First-principles data

- In5NP4 (space group No. 160), (11-20) slab, 4.0-Å-thick slab: PBEsol specific surface energy 0.49 J/m²